r2SCAN+rVV10 on rescaled r2SCAN geometries predicts that S bound to a monovacancy in Pt (Fm-3m) (S adjacent to 8 Pt, relative to the vacancy-free host and S2 gas) (remark: not checked against measurements; run without spin, though r2SCAN would give the crystal moments) has a solution energy (without zero-point energy) of 0.41 eV and a solution energy (with zero-point energy from r2SCAN) of 0.43 eV.
HSE06 on r2SCAN geometries gives a single Ni interstitial in H-free a-SiOC containing 9% C (net charge 0, mean of per-cell minimum-energy sites) (remark: not checked against measurements; the glass is a bond-switching model) a solution energy (against a free Ni atom) of -1.63 eV.
r2SCAN+rVV10 on rescaled r2SCAN geometries gives O trapped at a vacancy of N in TiTaN2 (I41/amd) (O next to 3 Ta and 3 Ti and 2 N, including the vacancy's formation, O taken from H2O with release of H2, removed N referred to the pure element) (remark: not checked against measurements; the real crystal is probably full of vacancies, unlike this ideal one) a solution energy (without zero-point energy) of 1.08 eV and a solution energy (with zero-point energy from r2SCAN) of 0.83 eV.
r²SCAN gives La_i in amorphous Cu50Zr50 (seeded in the largest open-volume sites and relaxed, site-averaged) (remark: not checked against measurements; a learned potential made the glass) a solution energy (against bulk La) of 1.29 eV and a solution energy at the easiest hop's saddle (against bulk La) of 2.71 eV.
r²SCAN predicts that an interstitial O atom (O_{i}) in TaSi2 (P6_222) (most stable position, O coordination: 2 Si, O source: O2(g)) (remark: not checked against measurements) has a solution energy (without zero-point energy) of -0.08 eV and a solution energy (with zero-point energy) of -0.04 eV.
RPBE on rescaled r2SCAN geometries gives bromine trapped by the cobalt vacancy in CoSi (P2_13) (Br coordination: 7 Si + 6 Co, incl. E_f of the Co vacancy, μ_Br from Br2(g), μ_Co from elemental Co) (remark: not checked against measurements) a solution energy (without zero-point energy) of 7.78 eV and a solution energy (with zero-point energy from r2SCAN) of 7.80 eV.
RPBE on rescaled r2SCAN geometries gives nitrogen trapped by the phosphorus vacancy in MoP (P-6m2) (N adjacent to 6 Mo, relative to the defect-free crystal and gas-phase N2, pure P as reservoir for the removed P) (remark: not checked against measurements) a solution energy (without zero-point energy) of 2.41 eV and a solution energy (with zero-point energy from r2SCAN) of 2.40 eV.
PBEsol on r2SCAN geometries gives an interstitial Au atom (Au_{i}) in IrSi (Pnma) (remark: not checked against measurements; it pushes an atom of Ir off its site) a solution energy (against bulk Au) of 2.76 eV.